Computed values

Q: What does HISS give for the potassium rubidium lithium telluride KRb3Li4Te4 (space group Pmm2) (remark: doubtful: it includes the strain energy of another functional's geometry)?
A: The energy difference ΔE with respect to the I4mm ordered configuration is -0.266 meV/atom.

Q: What does HSE06 give for Rb2I3BrF2 (space group Cmcm) (Amm2 ordered phase, 50% dissimilar pairs)?
A: The energy difference ΔE with respect to the I4mm ordered configuration is -2.422 meV/atom.

Q: What does TM give for MgCo2AsP (space group Fmm2) (Fmm2 ordering) (remark: doubtful: it includes the strain energy of another functional's geometry)?
A: The energy difference ΔE with respect to the I4mm ordered configuration is -7.719 meV/atom.